Simulation summary

compound  symmetry  functional  result
Ba3Bi2O9Ru  P-1, No. 2  r²SCAN  electron effective mass for density of states calculations 1.5 m_0; conduction band effective density of states Nc at room temperature 4.5e+19 cm⁻³; energy difference from the first conduction band to the next with the same spin 0.29 eV; valence-band hole effective mass 0.44 m_0; valence band DOS mass 0.85 m_0; valence band effective density of states Nv at room temperature 2e+19 cm⁻³
RbSrVSe4  P21/m  r2SCAN+rVV10  effective hole mass parallel to b 0.42 m_0; valence-band hole effective mass at an angle of 3° to a 2.8 m_0; hole effective mass mh* at 3° from the (001) normal 33 m_0
Co3RuS8  R-3, No. 148  r²SCAN  shear modulus G 80.6 GPa; E-modulus 200 GPa; transverse contraction ratio 0.24; D_calc 5.16 g cm⁻³; inverse volume compressibility 128 GPa; universal elastic anisotropy (AU) 0.19
InLiSe3Zr  Cmcm, No. 63  r²SCAN  computed minimum direct band gap 1.18 eV
YSeS  Immm  r²SCAN  hole effective mass along [100] 0.69 m_0; effective hole mass parallel to b 1.2 m_0; hole effective mass along the c axis 17 m_0
BaHgIn3  I4mm, No. 107  r²SCAN  hyperbolic bandwidth 0.00 eV; avg. Im ε_inter for λ from 800 to 2500 nm 23
NaLiPaI6  P-31c  r2SCAN+rVV10  Vzz at the Na nucleus -0.039 ×10²¹ V/m²; (Vxx − Vyy)/Vzz at the Na site 0.00; unsigned quadrupole coupling constant (QCC) of Na 0.098 MHz; highest Na NQR frequency 0.049 MHz; Vzz at the Li nucleus -0.005 ×10²¹ V/m²; (Vxx − Vyy)/Vzz at the Li site 0.00
ordered Ba0.75Sr0.25Br2  I4/mmm, No. 139  r2SCAN+rVV10  average atomic basin volume of barium from Bader analysis 27.4 Å3; average atomic basin volume of strontium from Bader analysis 20.2 Å3; average atomic basin volume of bromine from Bader analysis 39.6 Å3
Mn3Rh3Se8  R-3m  r²SCAN  average atomic basin volume of manganese from Bader analysis 14.1 Å3; average atomic basin volume of rhodium from Bader analysis 15.6 Å3; average atomic basin volume of selenium from Bader analysis 25.7 Å3
TaW2  I4/mmm, No. 139  r²SCAN  Drude plasma frequency 6.54 eV; root-mean-square Fermi velocity 8.51 ×10⁵ m/s; bulk resistivity × electron mean free path 10.3 ×10⁻¹⁶ Ω m²; smallest intraband plasma frequency 6.01 eV; plasma frequency along the direction where it is highest 6.79 eV; ρλ product along the best axis 9.50 ×10⁻¹⁶ Ω m²
Ca4O6Rh  R-3c, No. 167  r²SCAN  Vzz at the Rh nucleus -14.9 ×10²¹ V/m²; (Vxx − Vyy)/Vzz at the Rh site 0.45; Vzz at the O nucleus 8.76 ×10²¹ V/m²; (Vxx − Vyy)/Vzz at the O site 0.15; unsigned quadrupole coupling constant (QCC) of O 5.42 MHz; highest O NQR frequency 1.62 MHz
PbFCl-type CaClH  -  HSE  computed minimum direct band gap 4.97 eV; computed electronic band gap Eg with SOC included 4.97 eV
B2CrInO6  R-3, No. 148  r2SCAN+U  electron band mass 5.00 m_0
NiCu2Zn2  Cmmm  r²SCAN  unsigned quadrupole coupling constant (QCC) of Cu 8.72 MHz; highest Cu NQR frequency 4.54 MHz; Vzz at the Zn nucleus -2.01 ×10²¹ V/m²; (Vxx − Vyy)/Vzz at the Zn site 0.19; unsigned quadrupole coupling constant (QCC) of Zn 5.94 MHz; highest Zn NQR frequency 1.77 MHz
IrLa6Pt2Rh  R3, No. 146  r²SCAN  L* value 73; CIE 1976 a* coordinate 3; b* value 5; C* (CIELAB color) 6
BiF6O2  P-1, No. 2  r2SCAN+rVV10  single-crystal elastic constant C45 1.6 GPa; single-crystal elastic constant C46 -0.6 GPa; single-crystal elastic constant C56 -5.5 GPa